Calculated properties

[r²SCAN] La6CuSn2 (P-62m): magnetic moment = 0.16 μB/atom